Relaxed structures from a DFT study of Cu on Ga's site next to interstitial Li in GaAs (F-43m)

They can include metastable forms and reference structures, such as a clean host or a free molecule. Learned potentials proposed many of the starting structures, and made any amorphous part.

A periodic cell (As128CuGa127Li, charge -1), relaxed in HSE06:
257
Lattice="-11.3671 11.3671 11.3671 11.3671 -11.3671 11.3671 11.3671 11.3671 -11.3671" pbc="T T T"
Ga 11.405 8.553 -8.548
Ga 8.553 11.406 -8.548
As 9.946 9.946 -7.122
Ga 11.373 5.682 -5.684
Ga 8.533 8.533 -5.696
Ga 14.204 8.501 -5.669
Ga 11.362 11.362 -5.707
Ga 8.501 14.204 -5.67
As 12.789 4.259 -4.259
As 9.948 7.107 -4.268
As 15.635 7.093 -4.252
As 7.107 9.949 -4.268
As 4.258 12.789 -4.259
As 7.093 15.636 -4.252
Ga 11.369 2.838 -2.84
Ga 17.067 2.827 -2.827
Ga 8.531 5.687 -2.846
Ga 14.212 5.674 -2.834
Ga 5.687 8.532 -2.846
Ga 11.368 8.527 -2.846
Ga 2.838 11.369 -2.84
Ga 8.526 11.369 -2.846
Ga 5.674 14.212 -2.834
Ga 2.827 17.068 -2.827
As 4.313 4.314 -1.462
As 1.383 1.384 -1.378
As 7.097 1.42 -1.419
As 12.791 1.419 -1.42
As 9.946 4.262 -1.421
As 15.635 4.256 -1.418
As 1.419 7.098 -1.419
As 7.116 7.117 -1.425
As 12.788 7.104 -1.422
As 4.262 9.947 -1.421
As 9.95 9.95 -1.423
As 1.418 12.791 -1.42
As 7.104 12.788 -1.422
As 4.256 15.635 -1.418
Ga 2.88 2.882 -0.135
Ga 11.368 0.001 0.001
Ga 17.07 0 0
Ga 8.522 2.84 -0.004
Ga 14.213 2.839 0.004
Ga 5.704 5.705 0.005
Ga 11.367 5.684 0.001
Ga 17.048 5.683 0.006
Ga 2.84 8.523 -0.004
Ga 8.532 8.533 0.001
Ga 0 11.369 0.001
Ga 5.684 11.367 0.001
Ga 2.839 14.214 0.004
Ga 5.683 17.049 0.006
Ga 0 17.071 0
Li 1.308 1.307 1.309
As 1.384 -1.379 1.384
As 7.097 -1.418 1.42
As 12.791 -1.42 1.419
As -1.379 1.384 1.383
As 4.225 1.414 1.414
As 9.944 1.419 1.419
As 15.636 1.42 1.42
As 1.414 4.227 1.414
As 7.099 4.255 1.42
As 12.789 4.263 1.421
As 18.467 4.263 1.419
As -1.419 7.098 1.42
As 4.255 7.1 1.42
As 9.945 7.104 1.422
As 1.418 9.944 1.419
As 7.103 9.945 1.422
As -1.42 12.791 1.419
As 4.262 12.789 1.421
As 1.42 15.636 1.42
As 4.263 18.467 1.419
Ga 11.369 -2.84 2.838
Ga 17.068 -2.826 2.827
Ga 8.522 -0.004 2.84
Ga 14.213 0.004 2.839
Ga 5.661 2.83 2.83
Ga 11.366 2.838 2.838
Ga 17.051 2.846 2.846
Ga 2.83 5.662 2.83
Ga 8.521 5.678 2.84
Ga 14.204 5.689 2.847
Ga -0.004 8.523 2.84
Ga 5.678 8.521 2.84
Ga 11.363 8.526 2.849
Ga -2.84 11.369 2.838
Ga 2.838 11.367 2.838
Ga 8.526 11.364 2.849
Ga 0.004 14.214 2.839
Ga 5.688 14.205 2.847
Ga -2.827 17.068 2.827
Ga 2.846 17.051 2.846
Ga 2.882 -0.136 2.882
Ga -0.136 2.882 2.881
As 1.414 1.414 4.225
As 12.789 -4.259 4.259
As 4.314 -1.463 4.314
As 9.946 -1.421 4.262
As 15.635 -1.417 4.256
As 7.099 1.42 4.255
As 12.789 1.421 4.263
As 18.467 1.419 4.263
As -1.463 4.314 4.314
As 4.259 4.259 4.259
As 9.945 4.256 4.256
As 15.625 4.266 4.265
As 1.42 7.099 4.255
As 7.1 7.1 4.257
As 12.786 7.108 4.269
As -1.422 9.947 4.262
As 4.256 9.946 4.256
As 9.946 9.946 4.27
As -4.26 12.789 4.259
As 1.421 12.789 4.263
As 7.108 12.787 4.269
As -1.418 15.635 4.256
As 4.265 15.625 4.265
As 1.418 18.467 4.263
Ga 8.531 -2.846 5.687
Ga 14.212 -2.834 5.674
Ga 5.704 0.005 5.705
Ga 11.367 0.001 5.684
Ga 17.048 0.006 5.683
Ga 2.83 2.83 5.661
Ga 8.521 2.84 5.678
Ga 14.204 2.847 5.689
Ga 0.004 5.705 5.705
Ga 5.68 5.68 5.68
Ga 11.36 5.679 5.679
Ga 17.039 5.69 5.69
Ga -2.847 8.532 5.687
Ga 2.84 8.521 5.678
Ga 8.519 8.52 5.686
Ga 0.001 11.367 5.684
Ga 5.679 11.36 5.679
Ga -2.834 14.212 5.674
Ga 2.846 14.205 5.689
Ga 5.689 17.04 5.69
As 9.948 -4.268 7.107
As 15.635 -4.252 7.093
As 1.419 -1.418 7.098
As 7.117 -1.425 7.117
As 12.788 -1.422 7.104
As -1.419 1.42 7.098
As 4.255 1.42 7.099
As 9.945 1.423 7.104
As 1.42 4.255 7.099
As 7.1 4.258 7.1
As 12.786 4.269 7.108
As -1.425 7.117 7.117
As 4.257 7.101 7.1
As 9.944 7.092 7.092
As 15.621 7.11 7.11
As -4.268 9.949 7.107
As 1.422 9.945 7.104
As 7.092 9.944 7.092
As 12.781 9.95 7.128
As -1.422 12.788 7.104
As 4.268 12.787 7.108
As 9.95 12.781 7.128
As -4.252 15.636 7.093
As 7.109 15.622 7.11
Ga 8.533 -5.696 8.533
Ga 14.203 -5.669 8.501
Ga 5.687 -2.846 8.532
Ga 11.368 -2.846 8.526
Ga 2.84 -0.004 8.523
Ga 8.532 0.001 8.533
Ga -0.004 2.84 8.523
Ga 5.678 2.84 8.521
Ga 11.363 2.849 8.526
Ga -2.847 5.687 8.532
Ga 2.84 5.678 8.521
Ga 8.519 5.686 8.52
Ga -5.696 8.533 8.533
Ga 0 8.533 8.532
Ga 5.685 8.52 8.52
Ga 11.315 8.541 8.541
Ga 8.541 11.316 8.541
Ga -2.847 11.369 8.526
Ga 2.848 11.364 8.526
Ga -5.67 14.204 8.501
Ga 11.405 -8.548 8.553
Ga -8.548 11.406 8.553
As 9.946 -7.121 9.946
As 7.107 -4.268 9.949
As 4.262 -1.421 9.947
As 1.418 1.419 9.944
As 7.103 1.423 9.945
As -1.422 4.262 9.947
As 4.256 4.256 9.946
As 9.946 4.27 9.946
As -4.268 7.107 9.949
As 1.422 7.104 9.945
As 7.092 7.092 9.944
As -7.122 9.946 9.946
As 4.27 9.946 9.946
As 9.95 -1.423 9.95
As 12.781 7.128 9.95
As -1.424 9.95 9.95
As 9.956 9.956 9.956
As 7.128 12.781 9.95
Ga 8.54 8.541 11.315
Cu 11.303 11.302 11.303
Ga 8.553 -8.548 11.405
Ga 11.362 -5.706 11.362
Ga 2.838 -2.84 11.369
Ga 8.526 -2.846 11.369
Ga 0 0.001 11.369
Ga 5.684 0.001 11.367
Ga -2.84 2.838 11.369
Ga 2.838 2.838 11.367
Ga 8.526 2.849 11.364
Ga 0.001 5.684 11.367
Ga 5.679 5.679 11.36
Ga -2.847 8.526 11.369
Ga 2.848 8.526 11.364
Ga -8.548 8.553 11.405
Ga -5.707 11.362 11.362
As 4.258 -4.259 12.789
As 1.418 -1.42 12.791
As 7.104 -1.422 12.788
As -1.42 1.419 12.791
As 4.262 1.421 12.789
As -4.26 4.259 12.789
As 1.421 4.263 12.789
As 7.108 4.269 12.787
As -1.422 7.104 12.788
As 4.268 7.108 12.787
As 9.95 7.128 12.781
As 7.128 9.95 12.781
Ga 8.5 -5.669 14.204
Ga 5.674 -2.834 14.212
Ga 2.839 0.004 14.214
Ga 0.004 2.839 14.214
Ga 5.688 2.847 14.205
Ga -2.834 5.674 14.212
Ga 2.846 5.689 14.205
Ga -5.67 8.501 14.204
As 7.093 -4.252 15.635
As 4.256 -1.417 15.635
As 1.42 1.42 15.636
As -1.418 4.256 15.635
As 4.265 4.266 15.625
As -4.252 7.093 15.636
As 7.109 7.11 15.622
Ga 5.683 0.006 17.049
Ga 0.006 5.683 17.049
Ga 5.689 5.69 17.04
Ga 2.827 -2.827 17.068
Ga 0 0 17.071
Ga -2.827 2.827 17.068
Ga 2.846 2.846 17.051
As 4.263 1.419 18.467
As 1.418 4.263 18.467

A periodic cell (As128CuGa127Li, charge -1), relaxed in DD-r2SCAN (8.6% exact exchange):
257
Lattice="-11.3151 11.3151 11.3151 11.3151 -11.3151 11.3151 11.3151 11.3151 -11.3151" pbc="T T T"
Ga 11.351 8.513 -8.509
Ga 8.512 11.352 -8.509
As 9.899 9.9 -7.089
Ga 8.493 8.494 -5.67
Ga 11.308 11.309 -5.679
Ga 14.138 8.461 -5.644
Ga 8.461 14.138 -5.644
As 12.73 4.239 -4.24
As 9.902 7.074 -4.249
As 15.563 7.06 -4.232
As 7.073 9.903 -4.249
As 4.238 12.73 -4.24
As 7.059 15.563 -4.232
Ga 16.988 2.814 -2.814
Ga 14.146 5.647 -2.821
Ga 8.492 5.66 -2.833
Ga 5.66 8.492 -2.833
Ga 11.315 8.487 -2.833
Ga 8.486 11.316 -2.833
Ga 5.647 14.147 -2.821
Ga 2.813 16.989 -2.814
As 4.292 4.292 -1.456
As 1.371 1.372 -1.372
As 7.064 1.413 -1.413
As 12.732 1.412 -1.413
As 9.9 4.242 -1.415
As 15.562 4.236 -1.411
As 1.412 7.065 -1.413
As 7.083 7.083 -1.419
As 12.728 7.071 -1.415
As 4.242 9.901 -1.415
As 9.903 9.904 -1.417
As 1.411 12.732 -1.413
As 7.071 12.729 -1.415
As 4.236 15.563 -1.411
Ga 2.866 2.866 -0.136
Ga 11.316 0 0.001
Ga 16.991 0 0
Ga 8.483 2.826 -0.004
Ga 14.148 2.826 0.004
Ga 5.677 5.677 0.004
Ga 11.314 5.657 0.001
Ga 16.97 5.656 0.006
Ga 2.826 8.483 -0.004
Ga 8.492 8.493 0.001
Ga 14.139 8.488 0.002
Ga 0 11.316 0.001
Ga 5.657 11.315 0.001
Ga 2.825 14.148 0.004
Ga 8.487 14.14 0.002
Ga -0.001 16.992 0
Ga 5.656 16.97 0.006
Li 1.311 1.312 1.313
As 1.371 -1.372 1.372
As 7.064 -1.413 1.413
As 12.732 -1.414 1.412
As -1.373 1.372 1.372
As 4.208 1.407 1.407
As 9.898 1.412 1.412
As 15.564 1.413 1.413
As 1.406 4.209 1.407
As 7.066 4.236 1.413
As 12.729 4.243 1.415
As 18.381 4.243 1.412
As -1.414 7.065 1.413
As 4.235 7.067 1.413
As 9.899 7.071 1.416
As 1.411 9.898 1.412
As 7.07 9.899 1.416
As 12.726 9.901 1.417
As -1.414 12.732 1.412
As 4.242 12.73 1.415
As 9.901 12.727 1.417
As 1.412 15.564 1.413
As 4.242 18.382 1.412
Ga 16.988 -2.815 2.814
Ga 8.483 -0.004 2.827
Ga 14.148 0.003 2.826
Ga 5.636 2.817 2.818
Ga 11.313 2.825 2.826
Ga 16.972 2.833 2.833
Ga 2.817 5.636 2.818
Ga 8.481 5.652 2.827
Ga 14.139 5.662 2.834
Ga -0.005 8.483 2.827
Ga 5.651 8.482 2.827
Ga 11.311 8.487 2.836
Ga 2.825 11.314 2.826
Ga 8.486 11.311 2.836
Ga 0.003 14.148 2.826
Ga 5.662 14.139 2.834
Ga -2.815 16.989 2.814
Ga 2.832 16.972 2.833
Ga 2.866 -0.136 2.867
Ga -0.137 2.866 2.867
As 12.73 -4.24 4.239
As 9.9 -1.415 4.243
As 15.562 -1.411 4.237
As 1.406 1.407 4.209
As 7.066 1.413 4.236
As 12.729 1.414 4.243
As 18.381 1.412 4.243
As 4.238 4.239 4.239
As 9.899 4.237 4.237
As 15.553 4.245 4.246
As 1.413 7.067 4.236
As 7.067 7.068 4.238
As 12.727 7.075 4.249
As -1.416 9.901 4.243
As 4.236 9.9 4.237
As -4.241 12.73 4.239
As 1.414 12.73 4.243
As 7.074 12.727 4.249
As -1.412 15.563 4.237
As 4.245 15.553 4.246
As 1.411 18.382 4.243
As 4.292 -1.456 4.293
As -1.457 4.292 4.293
As 9.9 9.9 4.251
Ga 14.146 -2.821 5.648
Ga 2.817 2.817 5.637
Ga -2.822 14.147 5.648
Ga 8.492 -2.834 5.661
Ga 5.677 0.004 5.678
Ga 11.314 0.001 5.658
Ga 16.97 0.006 5.657
Ga 8.481 2.827 5.652
Ga 14.139 2.833 5.663
Ga 0.003 5.677 5.678
Ga 5.653 5.654 5.654
Ga 11.307 5.654 5.654
Ga 16.961 5.663 5.664
Ga -2.834 8.492 5.661
Ga 2.826 8.482 5.652
Ga 8.48 8.48 5.66
Ga 0 11.315 5.658
Ga 5.653 11.308 5.654
Ga 2.833 14.139 5.663
Ga 0.005 16.97 5.657
Ga 5.663 16.961 5.664
As 9.902 -4.249 7.074
As 15.563 -4.233 7.06
As 1.412 -1.413 7.065
As 7.083 -1.419 7.084
As 12.728 -1.416 7.072
As -1.414 1.413 7.065
As 4.235 1.413 7.067
As 9.899 1.416 7.071
As 1.413 4.236 7.067
As 7.067 4.238 7.068
As 12.727 4.249 7.075
As -1.42 7.083 7.084
As 4.237 7.068 7.068
As 9.898 7.061 7.061
As 15.549 7.077 7.077
As -4.25 9.903 7.074
As 1.415 9.899 7.071
As 7.061 9.899 7.061
As 12.722 9.904 7.095
As -1.416 12.729 7.072
As 4.248 12.727 7.075
As 9.903 12.722 7.095
As 7.076 15.55 7.077
As -4.233 15.563 7.06
Ga 11.351 -8.51 8.513
Ga 8.493 -5.67 8.494
Ga 14.138 -5.644 8.462
Ga 5.66 -2.834 8.492
Ga 11.315 -2.834 8.487
Ga 2.826 -0.004 8.484
Ga 8.492 0 8.493
Ga 14.139 0.002 8.488
Ga -0.005 2.826 8.484
Ga 5.651 2.827 8.482
Ga 11.311 2.835 8.487
Ga -2.834 5.66 8.492
Ga 2.826 5.652 8.482
Ga 8.48 5.66 8.481
Ga -5.671 8.494 8.494
Ga 0 8.493 8.493
Ga 5.659 8.48 8.481
Ga 11.264 8.504 8.505
Ga -2.834 11.316 8.487
Ga 2.835 11.311 8.487
Ga 8.504 11.264 8.504
Ga -8.51 11.352 8.513
Ga -5.644 14.139 8.462
Ga 0.001 14.14 8.488
As 9.899 -7.09 9.9
As 7.073 -4.249 9.903
As 4.242 -1.415 9.901
As 9.903 -1.417 9.904
As 1.411 1.412 9.898
As 7.07 1.416 9.899
As -1.416 4.242 9.901
As 4.236 4.237 9.9
As 9.9 4.25 9.901
As -4.25 7.074 9.903
As 1.415 7.071 9.899
As 7.061 7.061 9.899
As 12.722 7.094 9.904
As -7.09 9.9 9.9
As -1.418 9.904 9.904
As 4.25 9.9 9.901
As 9.917 9.918 9.918
As 7.094 12.722 9.904
Ga 11.308 -5.68 11.309
Ga 8.486 -2.834 11.316
Ga 0 0 11.317
Ga 5.657 0.001 11.315
Ga 2.825 2.825 11.314
Ga 8.486 2.835 11.312
Ga 0 5.657 11.315
Ga 5.653 5.654 11.308
Ga -2.834 8.487 11.316
Ga 2.835 8.487 11.312
Ga 8.504 8.504 11.265
Ga -5.68 11.309 11.309
Cu 11.256 11.257 11.257
Ga 8.512 -8.51 11.352
Ga -8.51 8.513 11.352
As 4.238 -4.24 12.73
As 7.071 -1.416 12.729
As 4.242 1.414 12.73
As -4.241 4.239 12.73
As 1.414 4.243 12.73
As 7.074 4.249 12.728
As -1.416 7.071 12.729
As 4.248 7.075 12.728
As 9.903 7.094 12.723
As 7.094 9.904 12.723
Ga 8.461 -5.644 14.139
Ga 5.647 -2.821 14.147
Ga 2.825 0.004 14.149
Ga 8.487 0.002 14.14
Ga 0.003 2.826 14.149
Ga 5.662 2.833 14.14
Ga -2.822 5.647 14.147
Ga 2.833 5.662 14.14
Ga -5.644 8.461 14.139
Ga 0.001 8.488 14.14
As 7.059 -4.233 15.564
As 4.236 -1.411 15.563
As 1.412 1.413 15.565
As -1.412 4.236 15.563
As 4.245 4.245 15.554
As -4.233 7.06 15.564
As 7.076 7.077 15.55
Ga 2.813 -2.814 16.989
Ga -0.001 0 16.992
Ga 5.656 0.006 16.971
Ga -2.815 2.814 16.989
Ga 2.832 2.833 16.973
Ga 0.005 5.656 16.971
Ga 5.663 5.663 16.962
As 4.242 1.412 18.382
As 1.411 4.243 18.382

A periodic cell (As128CuGa127Li, net moment 1 μB), relaxed in r2SCAN:
257
Lattice="-11.3357 11.3357 11.3357 11.3357 -11.3357 11.3357 11.3357 11.3357 -11.3357" pbc="T T T"
Ga 11.332 11.336 -11.333
Ga 11.336 8.501 -8.502
Ga 8.501 11.338 -8.501
As 7.083 7.084 -7.083
As 12.751 7.083 -7.084
As 9.922 9.92 -7.088
Ga 5.663 5.669 -5.664
Ga 8.508 8.5 -5.674
Ga 14.168 8.501 -5.666
As 7.097 9.923 -4.263
As 7.081 4.256 -4.247
As 9.918 7.084 -4.25
Ga 5.691 8.494 -2.857
Ga 5.667 2.834 -2.834
Ga 11.331 2.84 -2.829
Ga 2.827 5.674 -2.818
Ga 8.5 5.668 -2.83
Ga 14.165 5.665 -2.837
Ga 11.335 8.5 -2.833
Ga 8.506 11.338 -2.835
Ga 5.67 14.178 -2.837
Ga 2.836 17.007 -2.837
As 4.306 9.964 -1.471
As 1.416 1.418 -1.412
As 7.081 1.42 -1.413
As 15.581 4.249 -1.419
As 4.25 4.252 -1.416
As 9.918 4.257 -1.411
As 1.412 7.089 -1.387
As 7.083 7.086 -1.412
As 12.752 7.085 -1.416
As 9.919 9.919 -1.416
As 1.417 12.748 -1.406
As 7.096 12.765 -1.422
As 4.252 15.591 -1.419
As 1.417 18.42 -1.416
Ga 2.886 8.631 -0.051
Ga 5.664 0.001 0
Ga 2.829 2.845 0.002
Ga 8.5 2.837 0
Ga 14.165 2.831 -0.002
Ga 19.811 2.817 0.006
Ga 5.657 5.672 0.002
Ga 11.335 5.67 0.003
Ga 16.999 5.664 -0.002
Ga 8.501 8.505 0.002
Ga 14.17 8.499 0.003
Ga 0.025 11.306 0.031
Ga 5.685 11.361 0.006
Ga 2.837 14.173 -0.001
Ga 0.002 17.003 0.003
Ga 2.831 19.838 0.003
As 1.415 -1.416 1.419
As 7.083 -1.416 1.416
As 18.419 -1.416 1.418
As -1.417 1.42 1.418
As 4.244 1.418 1.417
As 9.917 1.418 1.416
As 15.58 1.413 1.417
As 18.409 4.245 1.417
As 1.408 4.273 1.415
As 7.083 4.257 1.417
As 12.752 4.251 1.418
As 4.229 7.093 1.415
As 9.917 7.086 1.419
As 7.081 9.918 1.418
As -1.41 12.731 1.432
As 4.257 12.763 1.418
As 1.416 15.584 1.419
As -1.419 18.419 1.418
As -1.368 7.1 1.47
Li 1.327 7.173 1.466
As 1.403 9.869 1.471
Ga 5.669 -2.834 2.833
Ga 11.335 -2.834 2.832
Ga 17.003 -2.834 2.835
Ga 2.833 0 2.837
Ga 8.506 -0.004 2.831
Ga 14.165 -0.002 2.833
Ga -0.008 2.848 2.839
Ga 5.683 2.818 2.823
Ga 11.335 2.833 2.833
Ga 16.996 2.83 2.832
Ga 8.502 5.668 2.837
Ga 14.17 5.669 2.832
Ga 5.653 8.509 2.839
Ga 11.335 8.501 2.834
Ga 2.825 11.327 2.804
Ga 8.499 11.336 2.834
Ga 0.003 14.16 2.838
Ga 5.671 14.176 2.832
Ga -2.834 17.001 2.837
Ga 2.832 17.002 2.832
Ga 2.873 5.629 2.929
Cu -0.063 8.564 2.871
Ga -2.817 11.318 2.878
As 1.414 1.419 4.248
As 18.419 1.419 4.249
As -1.427 4.257 4.249
As 15.588 4.256 4.249
As -4.235 7.089 4.249
As 1.374 7.129 4.205
As 7.082 7.087 4.248
As -1.387 9.888 4.248
As 4.245 9.928 4.25
As 9.917 9.915 4.248
As 1.413 12.736 4.25
As 7.083 12.754 4.249
As 4.246 15.585 4.249
As 7.085 -4.25 4.253
As 12.751 -4.25 4.253
As 4.251 -1.418 4.253
As 9.92 -1.419 4.253
As 15.584 -1.417 4.251
As 7.091 1.41 4.255
As 12.751 1.417 4.253
As 4.29 4.212 4.289
As 9.92 4.25 4.253
As 12.754 7.085 4.252
As -4.256 12.756 4.257
As -1.418 15.582 4.252
Ga -0.002 5.696 5.636
Ga 2.807 8.503 5.637
Ga 11.332 -5.666 5.669
Ga 8.502 -2.834 5.671
Ga 14.167 -2.831 5.669
Ga 0 0.002 5.668
Ga 5.669 -0.004 5.671
Ga 11.335 -0.001 5.67
Ga 17.003 0.001 5.664
Ga -2.836 2.838 5.666
Ga 2.821 2.823 5.685
Ga 8.505 2.832 5.671
Ga 14.169 2.841 5.662
Ga -5.66 5.678 5.658
Ga 5.679 5.68 5.685
Ga 11.336 5.668 5.67
Ga -2.833 8.548 5.655
Ga 8.5 8.502 5.668
Ga -5.67 11.34 5.674
Ga -0.047 11.333 5.655
Ga 5.664 11.337 5.666
Ga 11.336 11.329 5.662
Ga -2.839 14.171 5.674
Ga 2.824 14.16 5.658
Ga -0.003 17 5.668
Ga 5.66 17.003 5.662
As 12.752 -7.078 7.089
As 4.251 -4.251 7.087
As 15.579 -4.25 7.089
As 9.92 -4.249 7.09
As 1.417 -1.417 7.086
As 7.087 -1.419 7.092
As 12.75 -1.419 7.09
As -1.416 1.42 7.083
As 4.253 1.41 7.094
As 9.92 1.414 7.092
As 15.59 1.428 7.075
As 7.091 4.248 7.094
As 12.753 4.25 7.088
As -4.25 4.257 7.082
As 1.41 4.263 7.077
As -7.082 7.086 7.083
As -1.423 7.096 7.07
As 4.239 7.091 7.078
As 9.918 7.084 7.087
As -4.266 9.922 7.098
As 1.405 9.925 7.07
As 7.082 9.918 7.083
As 9.914 12.74 7.073
As -1.421 12.766 7.098
As 4.244 12.751 7.082
As 1.415 15.583 7.083
As 7.073 15.582 7.075
Ga 8.478 -5.661 8.486
Ga 5.669 -2.836 8.508
Ga 11.332 -2.831 8.518
Ga 2.834 -0.005 8.509
Ga 8.506 -0.005 8.513
Ga 14.162 0.022 8.486
Ga -0.003 2.841 8.497
Ga 5.669 2.832 8.509
Ga 11.337 2.831 8.508
Ga -2.829 5.678 8.492
Ga 2.83 5.672 8.498
Ga 8.506 5.667 8.51
Ga -5.675 8.506 8.507
Ga -0.003 8.504 8.488
Ga 5.661 8.504 8.498
Ga 11.337 8.502 8.503
Ga -8.503 11.337 8.506
Ga -2.84 11.341 8.5
Ga 2.823 11.33 8.492
Ga 8.499 11.331 8.501
Ga 5.659 14.167 8.499
As 9.873 -7.14 9.864
As 7.088 -4.251 9.929
As 4.255 -1.42 9.927
As 9.922 -1.421 9.94
As 1.416 1.42 9.917
As 7.089 1.412 9.928
As 9.921 4.246 9.927
As -1.415 4.258 9.915
As 4.25 4.251 9.919
As -4.251 7.087 9.916
As 1.414 7.088 9.915
As 7.082 7.085 9.918
As -7.091 9.919 9.925
As -1.419 9.92 9.913
As 4.243 9.916 9.915
As 9.918 9.918 9.92
As 7.072 12.741 9.913
As 1.414 12.752 9.916
Ga 11.204 -5.72 11.285
Ga -0.002 0.002 11.337
Ga 5.679 -0.011 11.348
Ga -2.828 2.843 11.335
Ga 2.834 2.832 11.338
Ga 8.512 2.822 11.349
Ga -5.665 5.671 11.334
Ga 0.002 5.67 11.334
Ga 5.669 5.667 11.338
Ga -2.834 8.504 11.331
Ga 2.831 8.5 11.334
Ga 8.5 8.503 11.337
Ga -0.003 11.335 11.331
Ga 5.658 11.329 11.335
Ga 8.529 -2.861 11.366
As 4.253 -4.25 12.754
As 1.418 -1.416 12.753
As 7.105 -1.424 12.767
As -1.418 1.418 12.753
As 4.255 1.414 12.755
As 7.087 4.246 12.755
As -4.247 4.257 12.752
As 1.417 4.251 12.753
As -7.085 7.085 12.753
As -1.417 7.087 12.751
As 4.25 7.084 12.753
As 1.414 9.918 12.751
Ga 8.51 -5.658 14.139
Ga 5.676 -2.837 14.173
Ga 2.836 -0.001 14.173
Ga 0 2.834 14.171
Ga 5.667 2.834 14.174
Ga -2.832 5.672 14.169
Ga 2.832 5.669 14.171
As 4.254 -1.417 15.587
As 1.417 1.418 15.588
As -1.417 4.253 15.587
As 4.248 4.253 15.588
Ga 2.837 -2.832 17.004
Ga -2.836 2.833 17
Ga 2.832 2.838 17.007
As 1.417 -1.416 18.422
As 4.245 1.42 18.424
Ga 0.007 2.81 19.815
